1. (110) surface of GaAs with one OH group bound to each outermost gallium atom and one hydrogen atom to each outermost arsenic atom, Si atom (in Cl5Si2; bonded to 3 Cl and Si) of the adsorbed product of the step O-H* + Si2Cl6 → O-Si(SiCl3)Cl2* + HCl (SiCl3 = trichlorosilyl), coverage 0.74 per nm²: HSE06 ΔSCF on r2SCAN+rVV10 geometries (remark: not checked against measurements; the surface is metastable, as it has a lower form; the product may have lower forms) ΔBE(Si 2p3/2) vs. Si bonded to 3 Cl and Si in Si2Cl6(g) -1.23 eV
2. the aqueous cleavage of the In-As bond of In(OH)2(H2O)-AsH2 (a cluster model of InAs) by HF, 3 further explicit waters, etchant at 1 mol/L, a path on which the metal first binds the new group: PBE0-D3(BJ)/SMD//B3LYP-D4 (remark: this method missed its lab check; includes the metal's uptake of water; the metal may hold too few waters) product-complex free energy at 25 °C, referenced to the free reactants 34.6 kJ mol⁻¹
3. zinc-blende CdTe, Mo_Cd, net spin 3 μB at charge +1 and 4 μB at charge 0: r2SCAN + one-dimensional multiphonon theory with HSE06 coupling (remark: from an extrapolated curve; other routes probably dominate; such values missed their lab check badly, and real capture can be far faster) direct non-radiative multiphonon capture cross-section for electrons at 300 K, defect initially in charge state +1 2.1e-19 cm²
4. CH2NH2(ads) → CH2(ads) + NH2(ads) on Mo5Si3(110) with Si termination: RPBE//rev-vdW-DF2 E_a from the adsorbed reactant 1.24 eV
5. rutile TiO2, Os_Ti, charge -1, spin 1/2, about C2h symmetry, nucleus: O with 3 Ti at 1.92 to 2.03 Å, 4.09 Å from the atom with the most spin, mean of 4 alike: r2SCAN on HSE06 geometries (remark: the sign means little, as η is near 1) ¹⁷O nuclear quadrupole coupling e²Qq/h 1.35 MHz
6. ZrSiO4 (space group No. 141), V_Zr–P_Si pair, charge 0, spin 1/2, about C1 symmetry, nucleus: P with 4 O at 1.50 to 1.57 Å, part of the defect, 3.28 Å from the atom with the most spin: HSE06 (remark: this charge is never the stable one; the isotropic part lacks core polarization) ³¹P A-tensor principal component of least magnitude 0.63 MHz, ³¹P A-tensor principal component of second-largest magnitude -1.49 MHz, ³¹P HFC A_zz (principal value of largest magnitude) -1.66 MHz
7. amorphous Ga-Zn-O with Ga:Zn = 1:1, Ga atom (bonded to 5 O; 2.42 Å from the defect) at interstitial H (charge +1; as a hydroxyl; nearest metals Ga at 2.4 Å, Ga at 2.4 Å, Zn at 2.5 Å, Zn at 2.6 Å and Zn at 2.9 Å): r²SCAN (remark: such values missed their lab check; a learned potential made the glass) C_Q(⁷¹Ga) 16.1 MHz, asymmetry η_Q of the quadrupole coupling tensor 0.22
8. SiH2Cl adsorbed on Co/Si-terminated CoSi(100) precovered with 1.3 iPr-amd per nm², 1.56 nm² cell, iPr-amd: N,N'-diisopropylacetamidinate: optB88-vdW//rev-vdW-DF2 (remark: the same calculation in rev-vdW-DF2 missed its lab check on clean surfaces; the clean surface's cell may differ in width) shift in adsorption energy vs. the clean surface (positive if weaker) -0.23 eV
9. SiO2(101) (α-cristobalite, 4.9 single silanols/nm²), band of the bend of OH bonded to Hf and Si (one mode per cell) at the reacting site after the step Hf-O-H* + Ti(OMe)4 → Hf-O-Ti(OMe)3* + MeOH (earlier: HfCl4 binds at O-H and loses Cl as HCl, then H2O replaces the grafted group's Cl with OH, releasing HCl (three times)), 1.6 nm² cell: r2SCAN+rVV10 (remark: not checked against measurements; the product may have lower forms) infrared band strength per cell for out-of-plane polarisation 5.5 km/mol
10. hydroxylated α-Al2O3(0001) surface with 15.3 bridging OH groups per nm², O atom (bonded to C and Ti; accepting 2 H bonds from O; one of 4 alike) of intact adsorbed Ti(OMe)4, coverage 0.73 per nm²: r2SCAN on r2SCAN+rVV10 geometries ground-state Bader charge of O -1.18 e, final-state partial charge on O from Bader analysis, including the charge of the core hole -0.71 e, adsorbate's uptake of Bader electrons in response to core ionisation (overstates the charge transfer) 0.11, max–min spread in initial-state O 1s chemical shifts among like atoms 0.22 eV
11. anatase TiO2 with 2 Mg for Ti and 4 Sb for Ti in 12 formula units, lowest arrangement found, stress-free: HSE06 on r2SCAN+rVV10 geometries (remark: the same calculation in r2SCAN+rVV10 missed its lab check; these methods wrongly put other TiO2 phases below rutile) relative energy (rutile = 0) 44.9 meV per formula unit
12. amorphous In-Ga-Zn oxide (In:Ga:Zn = 3:2:1), Ga atom (bonded to 6 O; 3.04 Å from the defect) at interstitial H (charge +1; as a hydroxyl; nearest metals In at 2.4 Å, In at 2.6 Å, Ga at 3.0 Å, In at 3.1 Å and In at 3.3 Å): LAK on r2SCAN geometries (remark: such values missed their lab check; a learned potential made the glass) C_Q(⁷¹Ga) -17.4 MHz
13. the second transition state in the aqueous oxidation of the Zn-S bond of Zn(OH)(H2O)2-SH (a cluster model of ZnS) by Br2, 3 further explicit waters, etchant at 1 mol/L, multistep oxidation; at this point: Br-Br breaks and 2 H transfers: B3LYP-D4/C-PCM Zn–S(leaving group) distance 2.392 Å, absolute value of the imaginary frequency 758 1/cm
14. α-Ga2O3 (R-3c) with Mo/(Mo+Ga) = 3.12% (1.3×10²¹ cm⁻³), periodic array of neutral dopants, at the undoped r2SCAN lattice, no spin-orbit coupling: HSE06 on r2SCAN geometries (remark: not checked against measurements) computed E_g (undoped host) 4.616 eV
15. amorphous In-Zn-O with In:Zn = 1:2, O atom (neighbours Zn at 1.94 Å (which has 4 O), In at 2.06 Å (5 O), In at 2.10 Å (6 O)), defect-free, quenched sample 2, 1 eV broadening, energy scale calibrated to ZnO's measured peak: r2SCAN with half a core hole (remark: not checked against measurements; a learned potential made the glass) oxygen K-edge photoabsorption cross section at peak 1 of 2 0.88 Mb, O K-edge XANES peak height (absolute cross section, 2nd of 2 peaks) 1.01 Mb
16. a shorted capacitor of polar (Pca21) ZrO2 (001) between Mo(110) electrodes, 8 cation planes thick, bcc Mo strained to fit the film, abrupt single-domain model, polarization counted from cubic fluorite, with 1/2 F added for each outermost cation at its top interface, polarized away from the top interface: r2SCAN+rVV10 (remark: not checked against measurements) normal component of the zero-field polarization for the geometry of the film's central layers, measured from centrosymmetric cubic fluorite 52.8 μC/cm², electric flux density D at mid-thickness of the film 52.7 μC/cm², through-thickness strain in the middle of the film relative to bulk strained to the same in-plane lattice -0.1 %, average out-of-plane polar displacement of cations relative to anions in the bulk 0.29 Å